Calculated properties

harmonic transition-state theory on optB88-vdW//rev-vdW-DF2 predicts that the surface reaction HCHO(ads) → CH₂(ads) + O(ads) on Cp-covered Mo(110) (2.3 Cp nm⁻²) (1.75 nm² of surface per periodic cell) (remark: the same calculation in rev-vdW-DF2 missed its lab check on clean surfaces' barriers; any barrier to entering the layer is left out) has a log10(reaction probability per collision from the gas) at 300 °C, site blocking by the layer ignored of 0.0.
harmonic transition-state theory on rev-vdW-DF2 predicts that the reaction Ru(cymene)(tmm)* → Ru(cyclo[C(CH(CH3)2)CHCHC(CH2)CHCH])(tmm)* + H* on Ru(0001) precovered with 7.5 NH per nm² (1.59 nm² cell, cymene: p-cymene, tmm: trimethylenemethane) (remark: this method missed its lab check on clean surfaces' barriers; the layer has a lower arrangement that the search missed; any barrier to entering the layer is left out; may be too fast, as any rise to the separated fragments isn't counted) has a log10(reaction probability per collision from the gas) at 300 °C, site blocking by the layer ignored of -3.1.